1. Pd, (10-10) film, about 9 Å thick, with Rh for the outermost Pd: r2SCAN meta-GGA E_vac − EF 5.30 eV
2. orthorhombic TiNiSi2 [#31], (100) slab, 3.8 Å film: r2SCAN meta-GGA E_vac − EF 4.59 eV
3. TaNbTc2, (110) film, about 9 Å thick: r2SCAN meta-GGA E_vac − EF 4.62 eV
4. B1 CdO, (001) slab, 21.2 Å film: DFT (PBEsol) (remark: doubtful) E_vac − EF 4.96 eV
5. cubic Au [#225], (111) slab, 14.1 Å film: DFT (PBE) E_vac − EF 5.11 eV [measured: work function = 5.26 eV (fcc, single crystal, (111) face)]
6. GeNiSi, (110) film, about 8 Å thick, with V for the outermost Si: DFT (PBEsol) E_vac − EF 4.44 eV
7. trigonal Ni6AuCu2Sn3 [#164], (10-10) slab, 7.3 Å film: DFT (PBEsol) E_vac − EF 4.72 eV
8. orthorhombic ZrNb2 [#69], (010) slab, 9.9 Å film: r²SCAN+SOC E_vac − EF 4.36 eV